Relaxed structures from a DFT study of the gas-phase protolysis Pt(CH3O)2F4 + CH3OH → Pt(CH3O)3F3 + HF

They can include metastable forms and fragments. Learned potentials proposed many of the starting structures.

A free molecule (2 C, 4 F, 6 H, 2 O and 1 Pt atoms, triplet), relaxed in ωB97X-D3(BJ):
15
pbc="F F F"
Pt -0.57 0.08 -0.12
C -0.081 -1.325 2.302
H 0.59 -1.497 3.153
H -0.25 -2.237 1.688
H -1.1 -0.999 2.595
O 0.466 -0.363 1.462
C 1.185 1.172 -2.069
H 0.32 1.101 -2.76
H 2.159 1.117 -2.573
H 1.026 2.13 -1.527
O 1.086 0.151 -1.132
F -1.533 0.495 -1.694
F -2.151 0.015 0.918
F -0.387 1.957 0.224
F -0.76 -1.796 -0.467

A free molecule (2 C, 4 F, 6 H, 2 O and 1 Pt atoms, singlet), relaxed in ωB97X-D3(BJ):
15
pbc="F F F"
Pt -0.017 -0.564 0.128
C -0.173 -0.018 -2.656
H 0.92 -0.223 -2.649
H -0.637 -1.024 -2.737
H -0.482 0.674 -3.449
O -0.502 0.512 -1.416
C 0.205 1.121 2.405
H -0.897 0.995 2.476
H 0.613 0.224 2.918
H 0.564 2.069 2.826
O 0.546 1.046 1.061
F 1.732 -0.784 -0.629
F -1.765 -0.338 0.884
F 0.474 -1.581 1.647
F -0.58 -2.108 -0.81

A free molecule (3 C, 3 F, 9 H, 3 O and 1 Pt atoms, triplet), relaxed in ωB97X-D3(BJ):
19
pbc="F F F"
Pt -0.121 0.144 0.567
C -1.175 0.676 -2.038
H -1.268 1.731 -1.733
H -2.132 0.167 -1.838
H -0.941 0.626 -3.113
O -0.095 0.055 -1.36
C 2.311 1.363 1.379
H 1.937 1.148 2.406
H 3.405 1.41 1.308
H 1.801 2.314 1.112
O 1.824 0.363 0.554
C -0.669 -2.496 -0.187
H -0.401 -3.558 -0.097
H -1.734 -2.31 0.041
H -0.511 -2.109 -1.225
O 0.156 -1.744 0.642
F -0.061 0.28 2.5
F -2.003 -0.106 0.587
F -0.325 2.047 0.493

A free molecule (3 C, 3 F, 9 H, 3 O and 1 Pt atoms, singlet), relaxed in ωB97X-D3(BJ):
19
pbc="F F F"
Pt 0.439 0.301 -0.257
C 0.526 0.318 2.544
H -0.516 -0.079 2.448
H 1.027 -0.03 3.457
H 0.421 1.418 2.509
O 1.221 -0.14 1.434
C -2.383 0.524 0.167
H -3.26 0.009 0.591
H -2.533 0.669 -0.915
H -2.266 1.512 0.641
O -1.266 -0.316 0.41
C 1.36 -1.595 -2.154
H 1.567 -2.643 -2.406
H 2.261 -0.94 -2.187
H 0.652 -1.096 -2.849
O 0.847 -1.509 -0.871
F 0.066 2.057 0.365
F 2.164 0.848 -0.96
F -0.328 0.69 -1.967

The products' complex (3 C, 4 F, 10 H, 3 O and 1 Pt atoms, triplet), relaxed in ωB97X-D3(BJ):
21
pbc="F F F"
Pt 0.144 0.05 0.04
C -0.013 -1.677 2.29
H 0.252 -1.854 3.34
H 0.366 -2.459 1.595
H -1.109 -1.664 2.117
O 0.511 -0.461 1.872
C 1.093 -1.958 -1.732
H 0.45 -1.636 -2.566
H 1.275 -3.042 -1.812
H 2.056 -1.425 -1.783
O 0.451 -1.767 -0.481
F -0.231 0.618 -1.734
F -2.93 1.778 -0.279
F 1.978 0.514 -0.24
F -1.739 -0.401 0.3
C 0.034 2.964 -0.184
H 1.001 2.801 -0.698
H -0.743 2.879 -0.975
H -0.03 3.926 0.341
O -0.197 1.923 0.7
H -2.618 0.894 -0.112

A free molecule (3 C, 3 F, 9 H, 3 O and 1 Pt atoms, triplet), relaxed in ωB97X-D3(BJ):
19
pbc="F F F"
Pt 0.176 0.167 -0.195
C -2.469 0.387 0.819
H -2.544 1.448 0.53
H -2.081 0.317 1.848
H -3.47 -0.072 0.775
O -1.665 -0.338 -0.097
C 2.573 1.607 0.484
H 2.323 1.331 1.531
H 3.652 1.749 0.336
H 1.982 2.523 0.285
O 2.109 0.587 -0.335
C -0.169 -2.48 -1.134
H 0.193 -3.516 -1.146
H -1.215 -2.374 -0.77
H -0.185 -2.008 -2.14
O 0.644 -1.708 -0.317
F 0.355 0.142 1.722
F 0.008 0.211 -2.108
F -0.215 2.026 -0.088
